Relaxed structures from a DFT study of a Si vacancy near the interface of pseudomorphic Ge on Si(001)

They can include metastable forms and reference structures, such as a clean host or a free molecule. Learned potentials proposed many of the starting structures, and made any amorphous part.

A periodic cell (Ge120Si119, charge -3, net moment 1 μB), relaxed in r2SCAN:
239
Lattice="12.174 0 0 0 12.174 0 0 0 33.8162" pbc="T T T"
Ge 7.892 0.601 0.7
Ge 11.542 1.816 0.696
Ge 3.023 3.038 0.7
Ge 6.675 4.255 0.701
Ge 10.326 5.469 0.694
Ge 1.803 6.691 0.693
Ge 5.457 7.908 0.698
Ge 9.105 9.119 0.692
Ge 0.583 10.341 0.693
Ge 4.24 11.56 0.7
Ge 3.64 1.215 2.169
Ge 7.293 2.431 2.169
Ge 10.945 3.647 2.165
Ge 2.422 4.869 2.167
Ge 6.074 6.085 2.168
Ge 9.726 7.299 2.164
Ge 1.203 8.519 2.164
Ge 4.858 9.737 2.169
Ge 8.508 10.949 2.165
Ge 12.16 12.168 2.166
Ge 1.815 0.606 3.628
Ge 5.469 1.825 3.631
Ge 9.122 3.042 3.629
Ge 0.599 4.258 3.628
Ge 4.251 5.478 3.63
Ge 7.903 6.694 3.63
Ge 11.555 7.91 3.627
Ge 3.032 9.129 3.628
Ge 6.686 10.346 3.631
Ge 10.336 11.56 3.628
Ge 6.088 0.002 5.095
Ge 9.739 1.217 5.093
Ge 1.218 2.436 5.093
Ge 4.871 3.654 5.095
Ge 8.522 4.871 5.094
Ge -0.001 6.087 5.093
Ge 3.652 7.306 5.095
Ge 7.305 8.523 5.096
Ge 10.957 9.739 5.093
Ge 2.435 10.958 5.094
Ge 7.917 0.612 6.56
Ge 11.568 1.828 6.557
Ge 3.048 3.044 6.559
Ge 6.7 4.263 6.56
Ge 10.351 5.48 6.559
Ge 1.829 6.697 6.559
Ge 5.481 7.915 6.56
Ge 9.134 9.134 6.56
Ge 0.611 10.349 6.558
Ge 4.264 11.567 6.559
Ge 0.012 0.005 8.023
Ge 3.667 1.222 8.026
Ge 7.318 2.441 8.027
Ge 10.97 3.657 8.024
Ge 2.449 4.873 8.024
Ge 6.1 6.093 8.026
Ge 9.751 7.309 8.025
Ge 1.229 8.527 8.023
Ge 4.883 9.745 8.026
Ge 8.537 10.965 8.026
Ge 1.841 0.614 9.487
Ge 5.496 1.832 9.492
Ge 9.147 3.052 9.492
Ge 0.625 4.266 9.488
Ge 4.277 5.482 9.49
Ge 7.928 6.704 9.491
Ge 11.58 7.92 9.487
Ge 3.058 9.136 9.487
Ge 6.713 10.357 9.49
Ge 10.365 11.576 9.491
Ge 6.117 0.01 10.959
Ge 9.768 1.232 10.96
Ge 1.242 2.443 10.954
Ge 4.897 3.66 10.959
Ge 8.547 4.881 10.958
Ge 0.024 6.096 10.951
Ge 3.676 7.313 10.952
Ge 7.331 8.535 10.956
Ge 10.981 9.75 10.952
Ge 2.46 10.965 10.953
Ge 7.948 0.619 12.426
Ge 11.597 1.844 12.428
Ge 3.07 3.05 12.419
Ge 6.727 4.267 12.425
Ge 10.377 5.492 12.421
Ge 1.852 6.706 12.416
Ge 5.504 7.926 12.414
Ge 9.161 9.145 12.421
Ge 0.635 10.359 12.416
Ge 4.289 11.575 12.417
Ge 0.038 0.012 13.883
Ge 3.69 1.227 13.884
Ge 7.353 2.446 13.896
Ge 10.998 3.678 13.895
Ge 2.464 4.881 13.88
Ge 6.119 6.103 13.878
Ge 9.785 7.324 13.885
Ge 1.254 8.536 13.88
Ge 4.903 9.751 13.882
Ge 8.566 10.97 13.895
Ge 1.864 0.619 15.345
Ge 5.521 1.834 15.345
Ge 4.291 5.495 15.335
Ge 7.954 6.712 15.33
Ge 3.077 9.15 15.345
Ge 6.732 10.361 15.343
Ge 9.188 3.047 15.364
Ge 0.647 4.297 15.364
Ge 11.612 7.937 15.354
Ge 10.4 11.575 15.36
Ge 6.129 0.009 16.818
Ge 9.819 1.223 16.844
Ge 1.251 2.451 16.804
Ge 4.905 3.67 16.797
Ge 8.567 4.894 16.801
Ge 0.067 6.138 16.847
Ge 3.688 7.319 16.806
Ge 7.352 8.533 16.803
Ge 11.031 9.761 16.84
Ge 2.483 10.976 16.822
Si 7.97 0.614 18.214
Si 3.076 3.061 18.194
Si 6.737 4.276 18.196
Si 10.393 5.505 18.213
Si 5.518 7.927 18.197
Si 9.182 9.146 18.206
Si 4.305 11.583 18.233
Si 11.661 1.807 18.272
Si 1.889 6.781 18.277
Si 0.683 10.379 18.271
Si 2.465 4.888 19.55
Si 3.661 1.248 19.566
Si 7.333 2.446 19.55
Si 10.991 3.664 19.555
Si 6.122 6.098 19.553
Si 9.803 7.336 19.577
Si 4.915 9.732 19.569
Si 8.597 10.965 19.573
Si 0.174 0.016 19.693
Si 1.368 8.632 19.697
Si 5.509 1.806 20.893
Si 9.154 3.045 20.905
Si 0.629 4.282 20.91
Si 4.288 5.475 20.91
Si 7.951 6.718 20.912
Si 11.64 7.974 20.94
Si 6.74 10.378 20.897
Si 10.433 11.575 20.934
Si 2.05 0.528 21.135
Si 3.195 9.339 21.137
Si 1.21 2.435 22.238
Si 3.695 7.319 22.243
Si 5.805 12.07 22.242
Si 9.676 1.191 22.267
Si 4.854 3.624 22.251
Si 8.525 4.869 22.258
Si 0.024 6.11 22.267
Si 7.342 8.548 22.265
Si 11.132 9.807 22.332
Si 3.366 11.266 22.951
Si 7.748 0.545 23.537
Si 11.537 1.803 23.603
Si 3.008 3.034 23.623
Si 6.68 4.243 23.601
Si 10.353 5.482 23.61
Si 1.851 6.727 23.618
Si 5.494 7.917 23.628
Si 9.204 9.16 23.602
Si 0.903 10.456 23.628
Si 3.508 1.018 24.738
Si 4.657 9.82 24.741
Si 7.239 2.379 24.929
Si 8.445 10.95 24.935
Si 10.927 3.633 24.955
Si 2.416 4.876 24.959
Si 6.074 6.07 24.958
Si 9.723 7.306 24.963
Si 1.194 8.544 24.975
Si 12.137 12.146 24.972
Si 5.34 1.723 26.175
Si 6.534 10.337 26.181
Si 1.787 0.619 26.301
Si 9.076 3.015 26.291
Si 0.582 4.253 26.314
Si 4.239 5.465 26.318
Si 7.887 6.688 26.312
Si 11.544 7.905 26.317
Si 3.04 9.103 26.303
Si 10.28 11.56 26.295
Si 4.817 3.574 27.599
Si 7.221 8.542 27.605
Si 2.399 10.944 27.643
Si 6.023 12.148 27.605
Si 9.696 1.206 27.667
Si 1.186 2.426 27.676
Si 8.485 4.847 27.659
Si 12.141 6.075 27.676
Si 3.627 7.291 27.678
Si 10.908 9.737 27.659
Si 7.849 0.591 28.992
Si 11.527 1.818 29.026
Si 3.015 3.032 29.023
Si 6.64 4.216 28.986
Si 10.31 5.459 29.026
Si 1.797 6.682 29.033
Si 5.45 7.9 29.024
Si 9.062 9.127 28.99
Si 0.574 10.343 29.012
Si 4.222 11.551 29.008
Si 3.624 1.202 30.381
Si 7.264 2.414 30.373
Si 10.922 3.639 30.393
Si 2.41 4.857 30.391
Si 6.054 6.057 30.364
Si 9.69 7.301 30.364
Si 1.181 8.517 30.382
Si 4.837 9.731 30.381
Si 8.476 10.949 30.367
Si 12.143 12.164 30.384
Si 1.798 0.6 31.748
Si 5.447 1.815 31.75
Si 9.092 3.028 31.745
Si 7.878 6.674 31.736
Si 11.524 7.905 31.736
Si 3.012 9.124 31.746
Si 6.663 10.339 31.746
Si 10.31 11.555 31.737
Si 0.582 4.248 31.751
Si 4.237 5.47 31.75
Si 9.712 1.206 33.103
Si 1.195 2.425 33.109
Si 4.848 3.645 33.108
Si 8.496 4.858 33.103
Si 12.147 6.082 33.099
Si 3.63 7.3 33.105
Si 7.276 8.507 33.096
Si 10.926 9.732 33.098
Si 2.411 10.95 33.107
Si 6.064 12.166 33.108

A periodic cell (Ge120Si119, charge -3, net moment 1 μB), relaxed in r2SCAN:
239
Lattice="12.174 0 0 0 12.174 0 0 0 33.8162" pbc="T T T"
Ge 7.938 0.622 0.692
Ge 11.586 1.833 0.698
Ge 3.066 3.05 0.693
Ge 6.716 4.271 0.694
Ge 10.367 5.486 0.7
Ge 1.845 6.703 0.7
Ge 5.501 7.924 0.696
Ge 9.151 9.14 0.7
Ge 0.629 10.355 0.7
Ge 4.286 11.574 0.693
Ge 0.009 0.004 2.169
Ge 3.664 1.221 2.165
Ge 7.315 2.441 2.164
Ge 10.967 3.655 2.168
Ge 2.446 4.871 2.166
Ge 6.097 6.093 2.165
Ge 9.748 7.309 2.169
Ge 1.227 8.525 2.17
Ge 4.881 9.746 2.166
Ge 8.533 10.966 2.165
Ge 1.835 0.613 3.628
Ge 5.487 1.832 3.627
Ge 9.137 3.048 3.63
Ge 0.617 4.264 3.63
Ge 4.268 5.483 3.628
Ge 7.919 6.7 3.629
Ge 11.572 7.917 3.631
Ge 3.052 9.136 3.628
Ge 6.705 10.355 3.628
Ge 10.355 11.57 3.631
Ge 6.085 0.002 5.093
Ge 9.736 1.218 5.095
Ge 1.215 2.434 5.095
Ge 4.867 3.654 5.093
Ge 8.519 4.87 5.094
Ge 12.171 6.086 5.094
Ge 3.649 7.305 5.093
Ge 7.302 8.524 5.093
Ge 10.953 9.739 5.096
Ge 2.432 10.957 5.094
Ge 7.907 0.607 6.561
Ge 11.56 1.826 6.559
Ge 3.038 3.045 6.559
Ge 6.69 4.261 6.559
Ge 10.342 5.477 6.56
Ge 1.82 6.697 6.558
Ge 5.473 7.913 6.558
Ge 9.124 9.129 6.56
Ge 0.603 10.348 6.559
Ge 4.256 11.566 6.557
Ge 3.638 1.214 8.023
Ge 7.29 2.431 8.024
Ge 10.941 3.648 8.026
Ge 2.418 4.867 8.025
Ge 6.072 6.084 8.024
Ge 9.722 7.299 8.027
Ge 1.2 8.518 8.026
Ge 4.854 9.735 8.023
Ge 8.505 10.95 8.026
Ge 12.157 12.169 8.026
Ge 1.809 0.605 9.486
Ge 5.461 1.821 9.487
Ge 9.113 3.038 9.491
Ge 0.589 4.26 9.491
Ge 4.242 5.475 9.488
Ge 7.894 6.689 9.492
Ge 11.545 7.909 9.491
Ge 3.026 9.127 9.488
Ge 6.676 10.339 9.49
Ge 10.328 11.559 9.49
Ge 9.709 1.206 10.956
Ge 1.191 2.428 10.951
Ge 4.842 3.645 10.951
Ge 8.494 4.859 10.958
Ge 12.143 6.081 10.96
Ge 3.625 7.298 10.955
Ge 7.272 8.509 10.96
Ge 10.924 9.73 10.959
Ge 2.407 10.949 10.952
Ge 6.06 12.164 10.952
Ge 7.88 0.595 12.422
Ge 11.537 1.816 12.413
Ge 3.015 3.035 12.416
Ge 6.664 4.248 12.42
Ge 10.313 5.474 12.427
Ge 1.797 6.69 12.419
Ge 5.444 7.897 12.429
Ge 9.094 9.122 12.425
Ge 0.578 10.34 12.417
Ge 4.232 11.556 12.416
Ge 3.613 1.204 13.88
Ge 7.256 2.416 13.885
Ge 10.922 3.637 13.878
Ge 2.402 4.859 13.88
Ge 6.044 6.061 13.895
Ge 9.687 7.295 13.897
Ge 1.178 8.513 13.884
Ge 4.829 9.729 13.883
Ge 8.476 10.944 13.894
Ge 12.138 12.163 13.882
Ge 1.79 0.59 15.345
Ge 9.089 3.028 15.33
Ge 0.576 4.246 15.335
Ge 11.521 7.907 15.345
Ge 3.004 9.121 15.345
Ge 10.309 11.554 15.343
Ge 5.43 1.804 15.355
Ge 4.22 5.442 15.363
Ge 7.852 6.694 15.365
Ge 6.642 10.339 15.359
Ge 9.689 1.207 16.803
Ge 1.179 2.42 16.805
Ge 4.8 3.601 16.848
Ge 8.473 4.846 16.801
Ge 12.135 6.07 16.797
Ge 3.616 7.289 16.803
Ge 7.22 8.518 16.845
Ge 10.912 9.731 16.818
Ge 2.384 10.938 16.822
Ge 6.01 12.153 16.84
Si 7.859 0.595 18.207
Si 11.524 1.814 18.197
Si 6.649 4.235 18.213
Si 10.304 5.464 18.196
Si 1.792 6.678 18.193
Si 9.072 9.126 18.214
Si 0.563 10.332 18.233
Si 2.977 2.958 18.277
Si 5.38 7.933 18.273
Si 4.184 11.535 18.271
Si 2.403 4.852 19.549
Si 9.708 7.294 19.55
Si 12.127 0.008 19.569
Si 7.238 2.403 19.577
Si 10.919 3.642 19.552
Si 6.051 6.075 19.555
Si 1.206 8.49 19.565
Si 8.444 10.948 19.573
Si 3.5 1.107 19.698
Si 4.693 9.726 19.694
Si 5.402 1.766 20.94
Si 9.091 3.021 20.912
Si 0.579 4.265 20.909
Si 4.239 5.456 20.909
Si 7.888 6.695 20.905
Si 11.533 7.932 20.892
Si 6.609 10.339 20.934
Si 10.302 11.536 20.897
Si 1.672 0.401 21.14
Si 2.816 9.209 21.135
Si 1.172 2.423 22.243
Si 3.66 7.304 22.238
Si 11.239 9.843 22.241
Si 9.699 1.191 22.266
Si 4.845 3.63 22.268
Si 8.517 4.87 22.258
Si 0.015 6.115 22.251
Si 7.368 8.549 22.267
Si 5.908 12.105 22.332
Si 1.505 10.649 22.951
Si 9.297 9.195 23.537
Si 7.838 0.579 23.602
Si 11.548 1.824 23.628
Si 3.017 3.013 23.617
Si 6.69 4.257 23.61
Si 10.363 5.497 23.601
Si 1.862 6.705 23.623
Si 5.507 7.937 23.603
Si 3.964 11.458 23.631
Si 1.362 8.722 24.736
Si 0.214 12.096 24.74
Si 9.805 7.36 24.928
Si 8.598 10.963 24.935
Si 3.675 1.196 24.976
Si 7.32 2.433 24.963
Si 10.969 3.67 24.959
Si 2.454 4.863 24.959
Si 6.116 6.106 24.955
Si 4.907 9.767 24.972
Si 11.704 8.018 26.174
Si 10.511 11.575 26.179
Si 1.831 0.637 26.305
Si 5.5 1.834 26.318
Si 9.157 3.052 26.312
Si 0.631 4.276 26.318
Si 4.288 5.486 26.315
Si 7.969 6.724 26.291
Si 3.084 9.121 26.301
Si 6.765 10.354 26.295
Si 9.824 1.196 27.604
Si 0.054 6.165 27.599
Si 11.021 9.765 27.605
Si 2.471 10.969 27.644
Si 6.136 0.002 27.659
Si 1.243 2.45 27.68
Si 4.904 3.664 27.676
Si 8.559 4.893 27.659
Si 3.684 7.313 27.676
Si 7.348 8.533 27.666
Si 7.983 0.612 28.988
Si 11.593 1.839 29.025
Si 3.073 3.058 29.033
Si 6.734 4.281 29.026
Si 10.404 5.524 28.985
Si 1.855 6.708 29.023
Si 5.517 7.922 29.026
Si 9.195 9.149 28.992
Si 0.648 10.363 29.009
Si 4.296 11.571 29.013
Si 0.032 0.008 30.381
Si 3.687 1.222 30.382
Si 7.354 2.438 30.363
Si 10.989 3.683 30.364
Si 2.459 4.883 30.391
Si 6.12 6.1 30.393
Si 9.779 7.325 30.372
Si 1.245 8.537 30.382
Si 4.9 9.749 30.384
Si 8.566 10.964 30.368
Si 1.857 0.617 31.747
Si 5.52 1.835 31.735
Si 9.165 3.066 31.736
Si 7.951 6.713 31.744
Si 11.596 7.925 31.75
Si 3.071 9.141 31.748
Si 6.733 10.359 31.737
Si 10.38 11.575 31.747
Si 0.633 4.27 31.75
Si 4.287 5.492 31.751
Si 6.116 0.008 33.099
Si 9.766 1.232 33.096
Si 1.239 2.44 33.105
Si 4.896 3.657 33.098
Si 8.546 4.882 33.103
Si 0.021 6.095 33.108
Si 3.673 7.314 33.11
Si 7.33 8.534 33.103
Si 10.979 9.748 33.108
Si 2.457 10.964 33.107

A periodic cell (Ge120Si119, charge -3, net moment 1 μB), relaxed in r2SCAN:
239
Lattice="12.174 0 0 0 12.174 0 0 0 33.8162" pbc="T T T"
Ge 7.917 0.607 0.695
Ge 11.569 1.825 0.695
Ge 3.048 3.041 0.694
Ge 6.7 4.26 0.693
Ge 10.351 5.477 0.693
Ge 1.83 6.692 0.697
Ge 5.48 7.91 0.694
Ge 9.132 9.129 0.695
Ge 0.611 10.347 0.697
Ge 4.265 11.563 0.697
Ge 0.002 -0.001 2.167
Ge 3.654 1.216 2.166
Ge 7.306 2.433 2.164
Ge 10.959 3.651 2.163
Ge 2.439 4.867 2.166
Ge 6.089 6.085 2.164
Ge 9.74 7.302 2.164
Ge 1.219 8.519 2.165
Ge 4.872 9.736 2.166
Ge 8.524 10.955 2.165
Ge 1.828 0.609 3.63
Ge 5.48 1.826 3.628
Ge 9.132 3.043 3.627
Ge 0.61 4.26 3.628
Ge 4.264 5.477 3.629
Ge 7.914 6.695 3.628
Ge 11.566 7.912 3.627
Ge 3.044 9.129 3.629
Ge 6.697 10.347 3.628
Ge 10.348 11.565 3.63
Ge 6.087 0 5.094
Ge 9.738 1.218 5.095
Ge 1.217 2.435 5.096
Ge 4.871 3.652 5.096
Ge 8.522 4.869 5.094
Ge 12.173 6.087 5.094
Ge 3.652 7.303 5.095
Ge 7.304 8.521 5.095
Ge 10.957 9.738 5.095
Ge 2.434 10.956 5.095
Ge 7.912 0.61 6.56
Ge 11.564 1.828 6.561
Ge 3.043 3.045 6.561
Ge 6.696 4.261 6.561
Ge 10.346 5.479 6.56
Ge 1.824 6.697 6.559
Ge 5.478 7.913 6.561
Ge 9.13 9.131 6.56
Ge 0.607 10.349 6.56
Ge 4.261 11.566 6.559
Ge 12.171 0.002 8.027
Ge 3.651 1.218 8.027
Ge 7.303 2.436 8.029
Ge 10.954 3.654 8.029
Ge 2.431 4.871 8.026
Ge 6.085 6.087 8.028
Ge 9.736 7.305 8.028
Ge 1.214 8.523 8.027
Ge 4.868 9.74 8.026
Ge 8.52 10.958 8.026
Ge 1.824 0.613 9.491
Ge 5.476 1.828 9.494
Ge 9.128 3.047 9.496
Ge 0.606 4.264 9.493
Ge 4.256 5.481 9.491
Ge 7.91 6.697 9.496
Ge 11.561 7.916 9.493
Ge 3.04 9.132 9.491
Ge 6.693 10.35 9.491
Ge 10.344 11.568 9.493
Ge 6.084 0 10.959
Ge 9.736 1.22 10.961
Ge 1.215 2.439 10.959
Ge 4.863 3.656 10.959
Ge 8.517 4.871 10.966
Ge 12.168 6.09 10.96
Ge 3.647 7.307 10.958
Ge 7.299 8.525 10.96
Ge 10.95 9.743 10.961
Ge 2.43 10.959 10.957
Ge 7.909 0.608 12.426
Ge 11.564 1.832 12.426
Ge 3.039 3.048 12.427
Ge 6.686 4.264 12.428
Ge 10.343 5.485 12.43
Ge 1.821 6.7 12.425
Ge 5.47 7.917 12.425
Ge 9.122 9.137 12.427
Ge 0.604 10.352 12.423
Ge 4.255 11.569 12.422
Ge 12.172 0.004 13.891
Ge 3.643 1.218 13.89
Ge 7.293 2.432 13.89
Ge 10.959 3.66 13.894
Ge 2.429 4.876 13.894
Ge 6.073 6.09 13.894
Ge 9.731 7.314 13.896
Ge 1.214 8.528 13.891
Ge 4.858 9.743 13.891
Ge 8.514 10.96 13.901
Ge 9.127 3.039 15.342
Ge 1.822 0.607 15.36
Ge 5.466 1.822 15.357
Ge 0.609 4.269 15.365
Ge 4.249 5.486 15.366
Ge 7.894 6.714 15.354
Ge 11.562 7.925 15.355
Ge 3.034 9.143 15.361
Ge 6.678 10.357 15.359
Ge 10.349 11.565 15.355
Ge 9.747 1.222 16.819
Ge 1.214 2.435 16.827
Ge 4.842 3.642 16.825
Ge 8.512 4.873 16.795
Ge 0.015 6.111 16.829
Ge 3.643 7.32 16.832
Ge 7.266 8.532 16.835
Ge 10.975 9.751 16.835
Ge 2.426 10.961 16.844
Ge 6.047 12.169 16.84
Si 7.904 0.611 18.2
Si 11.58 1.795 18.242
Si 6.684 4.268 18.2
Si 10.341 5.479 18.196
Si 9.122 9.138 18.201
Si 3.034 3.005 18.258
Si 1.823 6.754 18.263
Si 5.43 7.969 18.271
Si 0.615 10.357 18.275
Si 4.231 11.567 18.282
Si 10.957 3.653 19.548
Si 9.737 7.305 19.548
Si 7.286 2.437 19.554
Si 2.429 4.879 19.553
Si 6.069 6.098 19.553
Si 8.511 10.96 19.557
Si 0.083 0.022 19.655
Si 3.551 1.175 19.673
Si 1.294 8.584 19.679
Si 4.742 9.745 19.698
Si 5.465 1.801 20.91
Si 9.126 3.039 20.901
Si 0.605 4.267 20.912
Si 4.25 5.489 20.919
Si 7.905 6.703 20.902
Si 11.558 7.936 20.9
Si 6.674 10.363 20.906
Si 10.355 11.558 20.897
Si 1.88 0.378 21.202
Si 2.925 9.389 21.27
Si 1.23 2.409 22.207
Si 3.632 7.345 22.231
Si 9.753 1.214 22.254
Si 4.863 3.644 22.251
Si 8.52 4.871 22.253
Si 0.002 6.104 22.25
Si 7.29 8.529 22.256
Si 10.987 9.755 22.277
Si 6.057 12.162 22.296
Si 0.871 10.394 23.255
Si 4.044 11.464 23.309
Si 7.917 0.606 23.591
Si 11.597 1.818 23.594
Si 3.033 3.019 23.599
Si 6.692 4.258 23.605
Si 10.354 5.477 23.603
Si 1.837 6.698 23.61
Si 5.457 7.918 23.606
Si 9.136 9.134 23.589
Si 3.668 1.11 24.837
Si 1.216 8.611 24.84
Si 0.077 12.077 24.812
Si 2.439 4.856 24.946
Si 4.84 9.818 24.857
Si 7.306 2.425 24.956
Si 10.962 3.638 24.95
Si 6.09 6.095 24.954
Si 9.748 7.312 24.954
Si 8.529 10.955 24.953
Si 1.838 0.586 26.235
Si 3.047 9.142 26.241
Si 10.41 11.556 26.239
Si 5.444 1.797 26.257
Si 9.135 3.038 26.31
Si 0.615 4.253 26.308
Si 4.261 5.475 26.308
Si 7.921 6.696 26.31
Si 11.609 7.937 26.261
Si 6.67 10.343 26.27
Si 9.767 1.191 27.633
Si 1.229 2.403 27.631
Si 4.872 3.629 27.642
Si 0.008 6.101 27.642
Si 3.65 7.326 27.634
Si 10.969 9.741 27.639
Si 2.44 10.952 27.628
Si 6.088 12.169 27.641
Si 8.528 4.867 27.668
Si 7.302 8.534 27.652
Si 7.925 0.599 28.995
Si 11.579 1.816 29.008
Si 3.045 3.031 29.006
Si 6.694 4.25 29.015
Si 10.362 5.482 29.015
Si 1.835 6.7 29.009
Si 5.477 7.914 29.009
Si 9.14 9.132 29.005
Si 0.62 10.347 29.005
Si 4.26 11.56 29.005
Si 3.657 1.21 30.375
Si 7.316 2.423 30.371
Si 10.967 3.647 30.371
Si 2.439 4.865 30.368
Si 6.087 6.085 30.372
Si 9.746 7.307 30.377
Si 1.222 8.523 30.376
Si 4.871 9.739 30.376
Si 8.527 10.954 30.373
Si 0.008 12.167 30.377
Si 1.832 0.605 31.744
Si 5.486 1.82 31.738
Si 9.139 3.04 31.739
Si 0.615 4.258 31.74
Si 4.263 5.474 31.74
Si 7.915 6.695 31.737
Si 11.572 7.912 31.744
Si 3.046 9.129 31.744
Si 6.699 10.346 31.74
Si 10.352 11.563 31.741
Si 9.744 1.215 33.102
Si 1.222 2.433 33.102
Si 4.875 3.648 33.099
Si 8.526 4.868 33.097
Si 0.005 6.084 33.102
Si 3.654 7.301 33.101
Si 7.306 8.52 33.101
Si 10.959 9.738 33.103
Si 2.438 10.954 33.106
Si 6.092 12.171 33.103
